- reaction 1/2 [RhCl(PF3)2]2(g) + 1/2 H2(g) → Rh(s) + 2 PF3(g) + HCl(g): r2SCAN+rVV10//rev-vdW-DF2 (remark: this method missed its lab check, putting depositions too far uphill) electronic reaction energy 1.63 eV, reaction free energy with each gas at 1 bar (200 °C) -0.05 eV, reaction free energy with each gas at 1 bar (300 °C) -0.37 eV, reaction free energy with each gas at 1 bar (400 °C) -0.68 eV
- reaction Ru(acac)2(CO)2(g) + 2 CH3CH2OH(g) → Ru(s) + 2 CH3CHO(g) + 9/2 C2H4(g) + 3 CO2(g), acac: acetylacetonate: RPBE//rev-vdW-DF2 (remark: this method missed its lab check, putting depositions too far uphill) electronic reaction energy 2.06 eV, reaction free energy with each gas at 1 bar (200 °C) -3.24 eV, reaction free energy with each gas at 1 bar (300 °C) -4.22 eV, reaction free energy with each gas at 1 bar (400 °C) -5.19 eV
- Mo deposition reaction MoOCl3(g) + 3/2 CH3OH(g) → Mo(s) + 3/2 HCHO(g) + 1/2 O2(g) + 3 HCl(g): RPBE//rev-vdW-DF2 (remark: this method missed its lab check, putting depositions too far uphill) electronic reaction energy 4.63 eV, reaction free energy with each gas at 1 bar (200 °C) 2.83 eV, reaction free energy with each gas at 1 bar (300 °C) 2.54 eV, reaction free energy with each gas at 1 bar (400 °C) 2.25 eV
- the reaction Ir(C2H4)2Cp(g) + 25/2 O3(g) → Ir(s) + 2 C2H4(g) + 5 CO2(g) + 25/2 O2(g) + 5/2 H2O(g): rev-vdW-DF2 (remark: this method missed its lab check, putting depositions too far uphill) electronic reaction energy -42.89 eV, reaction free energy with each gas at 1 bar (200 °C) -48.68 eV, reaction free energy with each gas at 1 bar (300 °C) -49.93 eV, reaction free energy with each gas at 1 bar (400 °C) -51.14 eV